* interstitial F at the Σ5 (310)[001] symmetric tilt grain boundary in θ-CuAl2, one segregated atom for every 0.91 nm² of boundary: RPBE (remark: not checked against measurements) Rice-Wang change in cleavage work per impurity atom (negative when embrittling), impurity left in place on cleavage -1.58 eV
* gas-phase reaction Al(CH3CH(CH2)CH3)I2 → Al(CH3)I2 + CH3CHCH2: ωB97M(2)//PBE0-D3(BJ) (remark: not checked against measurements) ΔrH(298 K) 84.1 kJ mol⁻¹
* Cu in Fm-3m, kink in the A step (close-packed, with a square microfacet) on the (111) surface, unreconstructed, from the vicinal (9 7 13) surface with kinks 6.3 Å apart and terraces 8.5 Å wide: r²SCAN+rVV10 on rescaled PBEsol geometries (remark: this method missed its lab check) E_kink 146 meV, inverse linear density of thermal kinks estimated at 25 °C with no kink–kink interaction 38 nm, inverse linear density of thermal kinks estimated at 200 °C with no kink–kink interaction 4.8 nm, inverse linear density of thermal kinks estimated at 400 °C with no kink–kink interaction 1.8 nm
* gas-phase reaction AlH3 → AlH2 + H: a collision-limit estimate on r²SCAN-D4//PBE0-D3(BJ) with Lindemann falloff (remark: not checked against measurements) upper bound on the rate constant as log10(k/s⁻¹), 300 °C, 100 Pa N₂ -18.9
* dissociation of aqueous [Pd(NH₂OH)(H₂O)₃]²⁺ into [Pd(NH₂OH)(OH)(H₂O)₂]⁺ and H⁺, ligand, in any protonation state: hydroxylamine: ωB97M-V/SMD//B3LYP-D4 with 12 explicit outer waters plus a DLPNO-CCSD(T) correction found without them (remark: the same calculation in ωB97M-V/SMD missed its lab check; the method's mean absolute error on like measurements is 1.9 log units; a structure keeps a stray imaginary mode) pKa (25 °C) 1.6
* hexagonal La2O3 in P-3m1, vacancy of La next to a vacancy of O, charge -2, spin 1/2, on the O site with 4 La at a mean 2.39 Å, about Cs symmetry, nucleus: La with 7 O at 2.37 to 2.73 Å, 6.17 Å from the atom with the most spin: PBEsol on HSE06 geometries Voronoi spin population of the atom 0.022 electrons
* chlorine transfer from adsorbed SiClN(C(CH₃)(NCH₃))(CH₃) to the Si-terminated (111) face of NiSi₂ (forming SiN(C(CH₃)(NCH₃))(CH₃)* + Cl*): rev-vdW-DF2 (remark: not checked against measurements) energy change of the surface reaction, each species adsorbed on its own -0.07 eV
* elementary step SiH₂N(CH₃)₂* + * → SiHN(CH₃)₂* + H* on C54-TiSi₂(111) with Si termination: rev-vdW-DF2 r(Si···H) of the scissile bond in the transition structure 2.02 Å, imaginary frequency of the transition state (magnitude, rigid slab) 640 cm⁻¹, net Bader charge of the adsorbate at the transition state -0.60 e, change in forward activation energy on including zero-point energy -0.10 eV
* an extra La atom in amorphous SiO2 with one OH group to six Si, charge +3, mean over cells' lowest sites: r²SCAN (remark: this method missed its lab check; the glass is a bond-switching model) first-neighbour distance of the La atom 2.44 Å
* Ruddlesden-Popper Sr₂TiO₄ with Ti-site Sn substitution (x = 1/4 per formula unit), SG P4/m, stress = 0, ideal RP axes a ≤ b: r²SCAN+rVV10 (remark: this method missed its lab check) soft-mode frequency ωs in the a direction 66 cm⁻¹, soft-mode frequency along the b axis 66 cm⁻¹, frequency of the soft mode polarized along c 216 cm⁻¹, fraction of the a-axis ionic permittivity due to the soft mode 0.14, soft-mode fraction of the ionic dielectric tensor component ε_ion,bb 0.14, c-axis soft-mode contribution normalized to the c-axis ionic dielectric constant 0.24
* amorphous Al2O3 with 7.2 OH per nm², Mo(CO)6 adsorbed on a full inhibitor layer of trichloro(propyl)silane (bound by Si(nPr)Cl3 + H* → SiC3H7Cl2* + HCl; 2.7 per nm²), less one molecule per cell,, 1.11 nm² cell: transition-state theory on optB88-vdW//r²SCAN+rVV10 (remark: not checked against measurements; one patch of a glass that a learned potential made; the slab has a lower form; with estimated vibrations) kB T² d ln k_des/dT for molecular desorption at 250 °C 0.93 eV, log10 of the first-order rate constant for molecular desorption in s⁻¹ at 150 °C 5.3, log10 of the first-order rate constant for molecular desorption in s⁻¹ at 250 °C 7.5, log10 of the first-order rate constant for molecular desorption in s⁻¹ at 350 °C 8.9
* N on O's site in amorphous In-Ga-Zn oxide (In:Ga:Zn = 3:1:1), at an O site originally bonded to Zn at 2.07 Å, In at 2.12 Å, In at 2.16 Å, In at 2.22 Å: DD-PBE0 (remark: a learned potential made the glass; not checked against measurements, and a related check on crystals missed; a single hole may be bound too weakly; one site in one model) donor ionization energy (+/0) 0.86 eV, (0/-) charge transition level below the CBM 1.49 eV, (+/0) charge transition level above the VBM 2.26 eV, acceptor ionization energy (0/-) 1.63 eV
* w-GaN:Y with Y at 16.7% of cation sites, (0001) film, in-plane biaxial strain 0%, a single quasi-random Ga₄₀Y₈N₄₈ configuration: LDA (remark: not checked against measurements) a-axis lattice constant 3.257 Å, c-axis lattice constant 5.203 Å
* reaction RhH(PF3)4(g) + 1/2 Si2H6(g) → RhSi(s) + 4 PF3(g) + 2 H2(g): CCSD(T) with measured sublimation enthalpies and rev-vdW-DF2's formation energy of the solid enthalpy change of the reaction at 298 K -0.07 eV
* acid-hydrolytic rupture of the Si–N linkage of Si(NH₂)₂(OH)-NHSiH₃ (a molecular model of silicon nitride) by H₃O⁺ in aqueous media, with 3 extra explicit water molecules and 1 M etchant, via an associative route: LC-ωPBE-D3(BJ)/SMD//B3LYP-D4 (remark: this method missed its lab check; the change with temperature is unreliable; probably overstates the barrier, as another protonated group would leave first; ωB97M-V's Si-N barriers are far below those from measured etch rates) lg(k/s⁻¹) per bond from Eyring theory at 80 °C and c(etchant) = 1 mol/L 5.0, lg(k/s⁻¹) per bond from Eyring theory at 160 °C and c(etchant) = 1 mol/L 6.2
* Al(001)/P4mm-KNbO₃(001)/Al(001) junction in short circuit, 17 cation planes thick, ending in NbO2, fcc Al strained to fit the film, abrupt single-domain model, at the interface that the polarization points toward: r²SCAN+rVV10 (remark: not checked against measurements) d(outermost film cations–first electrode plane) 2.02 Å, first-layer buckling of the electrode 0.00 Å, net charge of the nearer electrode half by Bader partitioning, normalised to interface area 5.55 e/nm², average atoms-in-molecules (AIM) charge q(O) of the film's outermost oxygen -1.41 e, height of the film's outermost O atom relative to its last cation plane 0.02 Å
* gaseous TiClBr3, name: tribromochlorotitanium: CCSD(T)//ωB97X-D3(BJ) (remark: not checked against measurements; a large triples correction) electron affinity (vertical) 2.30 eV, adiabatic electron affinity (EA_a) 2.79 eV, vertical detachment energy (VDE) of the anion 3.11 eV
* gas-phase reaction Ga(NEt2)3 → Ga(NEt2)2 + NEt2: ωB97M-V//PBE0-D3(BJ) (remark: not checked against measurements) BDE at 298 K 309.0 kJ mol⁻¹, reaction free energy at 298 K and 1 bar 246 kJ mol⁻¹, reaction free energy at 500 K and 1 bar 203 kJ mol⁻¹, reaction free energy at 700 K and 1 bar 160 kJ mol⁻¹
* MoO2Cl2 adsorbed on Si-terminated tetragonal MoSi2(112): rev-vdW-DF2 (remark: this method missed its lab check; some starts fell apart, so it may be short-lived) adsorption energy ΔE_ads (exothermic negative) -2.96 eV, ΔE_form (ref. Mo(s), HCl(g), H₂O(g), H₂(g)) -3.47 eV
* isolated neutral Ga–Nb atom pair, lowest-lying state found, measured from the free-atom dissociation limit: scalar-relativistic PBE0 (remark: not checked against measurements) pair interaction energy at an interatomic distance of 2.2 Å -1.217 eV, pair interaction energy at an interatomic distance of 2.4 Å -1.843 eV
* w-Al₀.₇₅Sc₀.₂₅N:Y with Y at 16.7% of cation sites, (0001) film, in-plane biaxial strain +2%, a single quasi-random Al₂₈Sc₁₂Y₈N₄₈ configuration: LDA (remark: the same calculation in r2SCAN+rVV10 missed its lab check) kt² 35.6 %
* amorphous In-Zn oxide (In:Zn = 1:3), O atom (of a hydroxyl; neighbours Zn at 2.16 Å (which has 4 O), In at 2.25 Å (5 O), Zn at 2.26 Å (5 O); H at 0.974 Å; 0.97 Å from the defect) at interstitial H (charge +1; as a hydroxyl; nearest metals Zn at 2.2 Å, Zn at 2.3 Å, In at 2.7 Å, In at 2.8 Å and Zn at 2.9 Å): LAK with a full core hole on r²SCAN geometries (remark: such values missed their lab check; a learned potential made the glass) O K-edge absorption onset shift relative to the same atom without the defect 1.89 eV, O K-edge XAS spectral centroid relative to that of the same atom in the absence of the defect 0.69 eV
* otherwise H-terminated Si(001)-(2×1), reaction SiHCl3(g) → SiCl3* + H* (dissociative adsorption) at neighbouring atoms of two dimers in one row (bare Si and bare Si), 2.36 nm² slab cell: r²SCAN+rVV10 transition-state interatomic distance of the Si–Si bond made in the reaction 3.05 Å, TS distance between the H and Si atoms that become bonded 2.17 Å, transition-state interatomic distance of the Si–H bond broken in the reaction 1.52 Å, νi(TS), lower bound 314 cm⁻¹
* a-InGaZnO (In:Ga:Zn = 5:1:6), O atom (neighbours In at 2.11 Å (which has 5 O), In at 2.17 Å (5 O), In at 2.20 Å (5 O); 2.7 Å from the defect) at interstitial H (charge -1; as H on metal; nearest metals Zn at 1.7 Å, In at 2.0 Å, In at 2.8 Å, In at 3.0 Å and Zn at 3.1 Å): HSE06 ΔSCF on r²SCAN geometries (remark: not checked against measurements; a learned potential made the glass; usually not the lowest form at this charge; without the cell's charged background, about 0.2 eV higher per unit of positive charge) O 1s XPS binding energy shift vs. the mean over O atoms in the defect-free film -0.78 eV
* AlCl₃ on free-standing single-layer h-BN, adsorbed without dissociation, 0.74/nm²: RPBE-D3//r²SCAN+rVV10 (remark: not checked against measurements; counts from the monomer, though the vapour can be largely dimers) adsorbate binding energy Eb (more negative = stronger binding) -0.69 eV
* gas-phase electron-impact dissociative ionization BaF₂ + e⁻ → F⁺ + BaF + 2e⁻: CCSD(T)//ωB97X-D3(BJ) (remark: not checked against measurements) thermochemical threshold at 0 K 23.32 eV
* tetragonal (P42/nmc) Hf0.5Zr0.5O2 with Al on 6.25% of the cation sites and compensating vacancies on 1.56% of the O sites, clamped to the polar phase's (001) plane at 0% biaxial strain, in its own lowest orientation, one quasi-random Hf15Zr15Al2O63 cell: r²SCAN+rVV10 (remark: the tetragonal cell is distorted, and is tetragonal only on average) Q_Bader(Al), mean 2.59 e, Q_Bader(Hf), mean 2.72 e, Q_Bader(Zr), mean 2.70 e, Q_Bader(O), mean -1.37 e
* one added water molecule (whole or as two hydroxyls) in amorphous In-Ga-Zn oxide (In:Ga:Zn = 1:1:2), at a site beside a void where it rests at charge 0 as two hydroxyls, with O bonded to Zn at 1.94 Å, Zn at 2.00 Å, In at 2.35 Å, and O bonded to Zn at 2.05 Å, In at 2.21 Å, Fermi level at the conduction band minimum, against water vapour: HSE06 (remark: a learned potential made the glass; not checked against measurements, and a related check on crystals missed; without dispersion; one site in one model; includes a lasting rearrangement of the glass) formation energy in charge state 0 -1.45 eV
* (101) surface of α-cristobalite SiO₂ with 4.9 fluorine atoms per square nanometer, etch step (*O)2SiF2 + HF(g) + HF(g) → (*O)SiF3 + *OH + HF(g) (HF breaking the Si-O back bond, with a second HF as the proton's relay; once the site has reacted with 1 HF), periodic slab with a lateral area of 1.63 nm²: r²SCAN+rVV10 (remark: this method missed its lab check on barriers) energy barrier from the adsorbed reactants to the transition state 0.80 eV, energy of the transition state with respect to the infinitely separated reactants 0.09 eV, reverse activation energy relative to the adsorbed products 0.67 eV
* Cl⁻ formation from gas-phase SbCl⁻ by Sb atom loss: ωB97M-V//ωB97X-D3(BJ) (remark: not checked against measurements) energy change on dissociation at 0 K 1.13 eV
* low-density a-InGaZnO₄ model with ρ = 5.53 g·cm⁻³, O atom (bonded to 2 In, 1 Ga and 1 Zn; 3.34 Å from the defect) at interstitial H (charge -1; as a hydroxyl; nearest metals In at 2.6 Å, Ga at 2.6 Å, Ga at 3.1 Å, In at 3.3 Å and Ga at 3.4 Å): r²SCAN (remark: not checked against measurements; a learned potential made the glass; metals trap two of the electrons, and in HSE06 such forms are almost never as stable as charge +1; without the cell's charged background, about 0.2 eV higher per unit of positive charge; with the core hole its sign may differ) initial-state O 1s core-level binding energy shift relative to the O average in the defect-free film 1.03 eV, defect-induced initial-state shift in the O 1s binding energy of the same atom 0.08 eV
* single W adatom on Ru(1 ML, pseudomorphic)/Rh(111): PBEsol (remark: not checked against measurements; the added element's arrangement is assumed) Ed (hopping, easiest direction) 0.554 eV